Simulation summary

- theta-Al2O3 in C2/m, Si on Al's site next to Si on Al's site, charge -1, spin 1/2, on the Al site with 4 O at a mean 1.77 Å and the Al site with 6 O at a mean 1.93 Å, about Cs symmetry, nucleus: O with 4 Al at 1.82 to 2.00 Å, 3.71 Å from the atom with the most spin, mean of 2 alike: HSE06 hybrid DFT (remark: this charge is never the stable one) N_p↑ − N_p↓ in the atom's PAW sphere 0.014 electrons
- HfZrO₄ (HZO) in Pc, No. 7, N_O–Mg_Hf center, polar orthorhombic phase, Hf and Zr in alternate (001) planes, charge +2, spin 1/2, on the O site with 2 Hf and 1 Zr at a mean 2.11 Å, about C1 symmetry, nucleus: O with 1 N at 1.36 Å, 2 Zr at 2.25 to 2.40 Å and 1 Mg at 2.33 Å, 1.36 Å from the atom with the most spin: HSE06 hybrid DFT N_p↑ − N_p↓ in the atom's PAW sphere 0.095 electrons
- monoclinic zirconium dioxide in P2₁/c, No. 14, N_O–Cl_O center, charge +1, spin 1/2, on the O site with 3 Zr at a mean 2.09 Å and the O site with 3 Zr at a mean 2.09 Å, about C1 symmetry, nucleus: O with 3 Zr at 2.04 to 2.22 Å, 2.77 Å from the atom with the most spin: HSE06 hybrid DFT (remark: this charge is never the stable one) N_p↑ − N_p↓ in the atom's PAW sphere 0.026 electrons
- monoclinic HfO2 in P21/c, In on Hf's site next to Zr on Hf's site, charge 0, spin 1/2, about C1 symmetry, nucleus: O with 2 Hf at 2.07 to 2.11 Å, 1 O at 2.33 Å and 1 In at 2.49 Å, with the most spin: HSE06 hybrid DFT N_p↑ − N_p↓ in the atom's PAW sphere 0.530 electrons
- bixbyite yttria, Si_Y–Ge_Y center, charge +1, spin 1/2, on the Y site with 6 O at a mean 2.28 Å and the Y site with 6 O at a mean 2.28 Å, about C1 symmetry, nucleus: O with 1 Ge at 1.82 Å and 2 Y at 2.24 to 2.30 Å, 1.82 Å from the atom with the most spin: HSE06 hybrid DFT (remark: this charge is never the stable one) N_p↑ − N_p↓ in the atom's PAW sphere 0.074 electrons
- tetragonal germania, Ga_Ge–Al_Ge center, charge 0, spin 1, about Cs symmetry, nucleus: O with 1 Ge at 1.95 Å, 1 Al at 2.00 Å and 1 Ga at 2.06 Å, with the most spin: HSE06 hybrid DFT N_p↑ − N_p↓ in the atom's PAW sphere 0.686 electrons
- hexagonal lanthana, Sr_La–N_O center, charge +3, spin 1/2, on the O site with 4 La at a mean 2.39 Å, about C1 symmetry, nucleus: N with 2 O at 1.35 Å, 1 Sr at 2.66 Å and 3 La at 2.68 to 3.29 Å, part of the defect and with the most spin: HSE06 hybrid DFT N_p↑ − N_p↓ in the atom's PAW sphere 0.413 electrons
- beta-gallium(III) oxide, Sr_Ga defect, charge +2, spin 3/2, on the Ga site with 6 O at a mean 2.00 Å, about Cs symmetry, nucleus: O with 2 Ga at 1.88 to 2.04 Å and 1 Sr at 2.39 Å, with the most spin, mean of 2 alike: HSE06 hybrid DFT (remark: a lower, rearranged state exists; a state with opposed spins is lower; the ground state is unsure) N_p↑ − N_p↓ in the atom's PAW sphere 0.485 electrons
- tetragonal rutile tin dioxide, Mo_Sn defect, charge +1, spin 1/2, about D2h symmetry, nucleus: O with 1 Mo at 1.95 Å and 2 Sn at 2.15 Å, 1.95 Å from the atom with the most spin, mean of 2 alike: HSE06 hybrid DFT N_p↑ − N_p↓ in the atom's PAW sphere -0.017 electrons
- c-boron nitride, Si_B–Mg_B center, charge +1, spin 1/2, about Cs symmetry, nucleus: N with 3 B at 1.53 to 1.54 Å and 1 Mg at 1.84 Å, with the most spin: HSE06 hybrid DFT N_p↑ − N_p↓ in the atom's PAW sphere 0.361 electrons
- beta-silicon nitride, Mg_Si–Al_Si center, charge 0, spin 1/2, about C1 symmetry, nucleus: N with 3 Si at 1.72 to 1.73 Å, 2.74 Å from the atom with the most spin: HSE06 hybrid DFT N_p↑ − N_p↓ in the atom's PAW sphere 0.027 electrons
- bixbyite In2O3 in Ia-3, As on O's site, charge +2, spin 1/2, about C1 symmetry, nucleus: O with 1 As at 1.79 Å and 2 In at 2.23 to 2.24 Å, 1.79 Å from the atom with the most spin: HSE06 hybrid DFT (remark: this charge is never the stable one) N_p↑ − N_p↓ in the atom's PAW sphere 0.064 electrons
- wurtzite AlN in P63mc, B on Al's site next to interstitial H, charge 0, spin 1/2, about Cs symmetry, nucleus: N with 1 B at 1.60 Å and 3 Al at 1.92 to 1.93 Å, 1.6 Å from the atom with the most spin, mean of 2 alike: HSE06 hybrid DFT (remark: this charge is never the stable one) N_p↑ − N_p↓ in the atom's PAW sphere 0.017 electrons
- periclase (magnesium oxide), N_O–B_Mg center, charge -1, spin 1/2, about Cs symmetry, nucleus: O with 5 Mg at 1.95 to 2.05 Å, 2.81 Å from the atom with the most spin: HSE06 hybrid DFT (remark: this charge is never the stable one) N_p↑ − N_p↓ in the atom's PAW sphere 0.019 electrons
- rutile titanium dioxide, Cr_Ti defect, charge -1, spin 3/2, about D2h symmetry, nucleus: O with 2 Ti at 1.89 to 1.94 Å and 1 Cr at 1.98 Å, 1.98 Å from the atom with the most spin, mean of 4 alike: HSE06 hybrid DFT N_p↑ − N_p↓ in the atom's PAW sphere -0.004 electrons
- zincite (zinc oxide), Ru_Zn defect, charge 0, spin 2, about Cs symmetry, nucleus: O with 4 Zn at 1.98 to 1.99 Å, 3.11 Å from the atom with the most spin: HSE06 hybrid DFT N_p↑ − N_p↓ in the atom's PAW sphere 0.010 electrons
- wurtzite GaN in P63mc, Al on Ga's site next to Ca on Ga's site, charge +1, spin 1, about C1 symmetry, nucleus: N with 3 Ga at 1.96 to 1.98 Å and 1 Ca at 2.27 Å, with the most spin: HSE06 hybrid DFT N_p↑ − N_p↓ in the atom's PAW sphere 0.495 electrons
- sinoite (disilicon dinitride oxide), B_Si–B_Si center, charge -1, spin 1/2, about C1 symmetry, nucleus: O with 2 Si at 1.62 to 1.63 Å, 2.82 Å from the atom with the most spin: HSE06 hybrid DFT N_p↑ − N_p↓ in the atom's PAW sphere 0.013 electrons
- hafnon (hafnium silicate), V_Hf–Si_Hf center, charge -1, spin 1/2, about C1 symmetry, nucleus: O with 1 Si at 1.70 Å and 1 Hf at 2.36 Å, with the most spin: HSE06 hybrid DFT N_p↑ − N_p↓ in the atom's PAW sphere 0.696 electrons
- tetragonal STO, Co_Ti defect, charge -1, spin 2, about C1 symmetry, nucleus: O with 1 Co at 1.85 Å, 1 Ti at 2.05 Å and 3 Sr at 2.64 to 2.78 Å, 1.85 Å from the atom with the most spin: HSE06 hybrid DFT (remark: the ground state is unsure; some of the distortion may be the host's own) N_p↑ − N_p↓ in the atom's PAW sphere 0.224 electrons